Crystal & Space group & Case & Theory & Result \\
\hline
RbNaCuAs & No. 11 & neutral Xe in an interstitial position, 32-atom cell, from the pure elements & N12 & energy of formation 2.16 eV \\
PbSi$_{2}$Ge$_{2}$O$_{9}$ & No. 40 & - & r2SCAN & enthalpy of formation -2.23 eV atom⁻¹ \\
UB2 & P6/mmm & La substituting for U, 1 in 12 & r2SCAN+SOC & energy of substitution 2.01 eV \\
AgCuGa$_{2}$Te$_{2}$Se$_{2}$ & No. 5 & - & SevenNet-0 (machine-learned potential) & enthalpy of formation -0.37 eV atom⁻¹ \\
SrPdP & No. 198 & - & BLYP & N(E) within ~0.4 eV of E$_{F}$ 0.395 states/eV per atom \\
BaCaRh2Ge2 & P4mm & Si substituting for Ge (site 2 of 2), 1 in 8 & r2SCAN & energy of substitution -0.28 eV \\
In3Al2NP4 & Cm & neutral In interstitial, 30-atom cell, from the pure elements & PBEsol & energy of formation 3.06 eV \\
Co$_{2}$Ni$_{3}$Si$_{10}$ & No. 139 & Sb-on-Si substitution (site 3 of 3), 10% Sb & PBEsol & N(E) within ~0.4 eV of E$_{F}$ 0.291 states/eV per atom \\
YCuO$_{3}$ & No. 57 & - & r2SCAN & enthalpy of formation -2.31 eV atom⁻¹ \\
ZrS$_{2}$ & No. 166 & two-dimensional (2D) nanosheet, 5 layers & HSE06+D3 & cleavage energy 0.24 J/m² \\
ScNbCo$_{2}$(1 1 0) slab & No. 123 & 6.4 Å film & PBEsol+SOC & workfunction 3.95 eV \\
A15 Nb3Si & Pm-3n & Mn substituting for Nb, 1 in 24 & r2SCAN-L & N(E) within ~0.4 eV of E$_{F}$ 1.036 states/eV per atom \\